Calculated properties

r2SCAN molecular dynamics run on monoclinic HfO2(-111) with a hydroxylated surface of 2.3 μ1-OH and 2.3 bridging OH per nm², in which 3.1 OH per nm² were replaced by Br, recoil ejection of Br from the surface, Br bonded to 2 Hf atoms of the slab and 0.29 Å lower than the highest atom, initial velocity along the outward normal, 1.31 nm² supercell, T = 0 K (remark: not checked against measurements; it probably comes clear as an ion, and the cost of making it neutral is counted; from the kinematics of one elastic head-on hit from behind, so not a sputtering threshold) finished: minimum He projectile energy E_min for the threshold recoil = 33.1 eV, minimum Ne projectile energy E_min for the threshold recoil = 9.34 eV, minimum Ar projectile energy E_min for the threshold recoil = 6.77 eV, minimum Kr projectile energy E_min for the threshold recoil = 6.02 eV, minimum Xe projectile energy E_min for the threshold recoil = 6.39 eV, threshold electron energy for knock-on ejection = 185 keV
r2SCAN molecular dynamics run on initially bare wurtzite ZnO(10-10), then modified (O replaced by 2 Cl: 1.5 per nm²), recoil ejection of Zn from the surface, kick along the outward normal to the Zn atom, which has 2 Zn-O and 2 Zn-Cl bonds to the surface and lies 2.85 Å below the highest atom, 1.34 nm² cell at 0 K (remark: not checked against measurements; it probably comes clear as an ion, and the cost of making it neutral is counted; it probably has to squeeze past another atom; from the kinematics of one elastic head-on hit from behind, so not a sputtering threshold) finished: minimum He projectile energy E_min for the threshold recoil = 62.0 eV, minimum Ne projectile energy E_min for the threshold recoil = 18.7 eV, minimum Ar projectile energy E_min for the threshold recoil = 14.3 eV, minimum Kr projectile energy E_min for the threshold recoil = 13.7 eV, minimum Xe projectile energy E_min for the threshold recoil = 15.2 eV, threshold electron energy for knock-on ejection = 309 keV